HSE06 on r²SCAN geometries predicts that an O atom (bonded to 2 Ga and 2 Zn; to 1 Ga and 2 Zn without the defect; 3.67 Å from the defect) at interstitial H (charge -1; as a hydroxyl; nearest metals Ga at 2.3 Å, Zn at 2.4 Å, Ga at 2.5 Å, Ga at 2.5 Å and Zn at 2.7 Å) in amorphous Ga-Zn oxide (Ga:Zn = 2:1) (remark: such values missed their lab check; a learned potential made the glass; metals trap two of the electrons; includes a lasting rearrangement of the glass; the sign means little, as η is near 1) has a ¹⁷O quadrupolar coupling constant C_Q of -3.51 MHz. r²SCAN with a full core hole predicts that an O atom (neighbours Ga at 1.81 Å (which has 4 O), In at 2.09 Å (5 O), In at 2.13 Å (6 O)) in amorphous indium-gallium oxide (3:1 In:Ga) (defect-free, quenched sample 5, 1 eV broadening, energy scale calibrated to ZnO's measured peak) (remark: such values missed their lab check; a learned potential made the glass) has an O K-edge absorption onset at a cross section of 0.25 Mb of 532.22 eV, a centre of gravity of the oxygen K-edge X-ray absorption spectrum over 528–548 eV of 538.38 eV, an O K-edge XAS peak position (1st of 3 peaks) of 533.7 eV, an energy of the 2nd of 3 maxima in the oxygen K-edge X-ray absorption spectrum of 537.8 eV and an O K-edge XAS peak energy E_peak (3rd of 3) of 540.6 eV. PBEsol (partly with r²SCAN force constants) + T-matrix and Boltzmann transport predicts that P_{i} in beta-trisilicon tetranitride (charge +2, 1 unpaired electron, no free-carrier scattering, 1e20 defects/cm³, averaged over directions) (remark: the same calculation in r2SCAN missed its lab check on dopants that give free carriers; the defect's scattering is probably a little low; leaves out scattering by the defect's spin or reorientation; this method makes the pure crystal's conductivity far too high; a defect's relative effect may be much too large) has a relative decrease in lattice thermal conductivity κL at room temperature of 48 %. PBEsol ΔSCF on r²SCAN geometries gives F on O's site next to Ga on Zr's site in monoclinic ZrO2 (space group P21/c) (charge -2, on the O site with 3 Zr at 2.05 to 2.16 Å, atom: Ga with 5 O at 2.05 to 2.62 Å and 1 F at 2.34 Å, part of the defect) (remark: such values missed their lab check, which had only other elements) a Ga 2p core-level binding energy shift relative to substitutional Ga on the Zr site in charge state -1 of -1.95 eV. HSE06 hybrid DFT gives the Al_{Hf}-Al_{Hf} complex in monoclinic hafnium(IV) oxide (net spin 0 μB at charge 0 and 1 μB at charge -1, in a metastable form at charge -1) (remark: one charge is never the lowest (negative U)) a mass-weighted displacement ΔQ between charge states 0 and -1 of 4.54 amu^½ Å and a maximum ionic displacement between the 0 and -1 charge states of 0.48 Å. rev-vdW-DF2 gives COOH adsorbed on Mo(110) precovered with 2.3 (EtCp) per nm² (1.75 nm² cell) a minimum bond length from adsorbed-species oxygen to surface molybdenum of 2.16 Å, a minimum bond length from adsorbed-species carbon to surface molybdenum of 2.10 Å, a longest O-C bond length in the adsorbate of 1.37 Å and an O–H bond length in the adsorbate of 0.98 Å. RPBE//r²SCAN+rVV10 predicts that the reaction Mo(CO)6 → Mo(CO)5* + CO* (dissociative adsorption) on clean (110) surface of Ta (1.23 nm² cell) (remark: r2SCAN+rVV10 missed its lab check on barriers; a higher saddle may lie on the way; the saddle covers only a later part of the step; the saddle may be that of another motion) has an Ea from the adsorbed state of 1.41 eV and a transition-state energy relative to the separated reactants of -4.22 eV. HSE06 ΔSCF on r²SCAN geometries predicts that an O atom (neighbours In at 2.08 Å (which has 6 O), In at 2.09 Å (5 O), In at 2.17 Å (5 O); 2.35 Å from the defect) at interstitial H (charge -1; as H on metal; nearest metals Zn at 1.7 Å, In at 1.9 Å, In at 2.3 Å, In at 3.1 Å and In at 3.4 Å) in amorphous indium-zinc oxide (5:1 In:Zn) (remark: not checked against measurements; a learned potential made the glass; usually not the lowest form at this charge; without the cell's charged background, about 0.2 eV higher per unit of positive charge) has an oxygen 1s core-level binding energy minus its mean value in the film without defects of -0.45 eV. r²SCAN+rVV10 on r²SCAN geometries predicts that an extra Ir atom in amorphous Zr2Al2O7 (charge -1, Fermi level at mid-gap, mean over cells' lowest sites) (remark: not checked against measurements; a learned potential made the glass) has an insertion energy relative to bulk Ir of 4.37 eV and an incorporation energy relative to an isolated Ir atom of -3.21 eV. RPBE at r²SCAN's lattice predicts that the Cl_{Te}-H_{i} complex in sphalerite zinc telluride (charge 0, C2v symmetry, local vibrational mode: the 2nd highest of 4, a bend or wag of H across its bonds to Zn and Zn) has a harmonic wavenumber for a supercell of 64 lattice sites with single-k-point sampling of 684 1/cm. r2SCAN meta-GGA gives a Zn atom (bonded to 4 O; 3.61 Å from the defect) at an O vacancy holding two H (charge 0; as two H on metals; the missing O was bonded to 1 In and 3 Zn; nearest metals Zn at 1.9 Å, Zn at 2.0 Å, In at 2.1 Å, Zn at 2.7 Å and Zn at 2.9 Å) in amorphous indium-zinc oxide (1:2 In:Zn) (remark: such values missed their lab check; a learned potential made the glass) a C_Q(⁶⁷Zn) of -8.7 MHz and an electric-field-gradient (EFG) asymmetry η of 0.55. HSE06-D3//r²SCAN+rVV10 gives EtOH adsorbed on Si(111), with one OH on each top Si atom (coverage 0.87 per nm², intact) (remark: not checked against measurements; an idealized termination) an Ead (negative values indicate attraction to the surface) of -0.83 eV. HSE06 hybrid DFT gives a-In-Ga-Zn-O (In:Ga:Zn = 3:2:1) containing an H_i defect (174-atom sample no. 1) (remark: a learned potential made the glass; the activation energy is too high, to judge by measurements) a minimax barrier for long-range diffusion starting at the lowest-energy site, charge state +1 of 1.21 eV. LAK on r²SCAN geometries predicts that an O atom (bonded to 2 In and 1 Ga; 3.36 Å from the defect) at an O vacancy (charge 0; the missing O was bonded to 3 In and 1 Zn; nearest metals Zn at 1.7 Å, In at 2.0 Å, In at 2.2 Å, In at 2.8 Å and Zn at 3.0 Å) in amorphous In-Ga-Zn-O (In:Ga:Zn = 5:1:3) (remark: such values missed their lab check; a learned potential made the glass; it may ionize in a larger cell) has a ¹⁷O quadrupolar coupling constant C_Q of 5.56 MHz. harmonic transition-state theory on RPBE//rev-vdW-DF2 predicts that CH2NCH2* → CH2NCH* + H*, Al/Cu-terminated η2-CuAl(001), axes b < c < a (remark: only an estimate, as no saddle converged) has a log10(k1/s⁻¹), forward step, T = 200 °C of 3.2, a log10(k1/s⁻¹), forward step, T = 300 °C of 5.0, a log10(k1/s⁻¹), forward step, T = 400 °C of 6.2 and a lg(k_rev/s⁻¹) at 300 °C, site-normalised, unit coverages of 8.7. DD-PBE0 on HSE06 geometries gives the Al_{La}-N_{O} complex in hexagonal lanthanum sesquioxide (charge 0, spin 1/2, on the O site with 6 La at a mean 2.73 Å, about Cs symmetry, nucleus: O with 4 La at 2.34 to 2.41 Å, 3.0 Å from the atom with the most spin, mean of 2 alike) (remark: this charge is never the stable one) a Fermi contact hyperfine coupling a_iso of ¹⁷O of -0.23 MHz, an anisotropic ¹⁷O hyperfine coupling constant b (A∥ = a + 2b) of -0.96 MHz, an eQV_zz/h at the ¹⁷O nucleus of 0.30 MHz and a net unpaired spin inside the atomic Voronoi polyhedron of 0.004 electrons.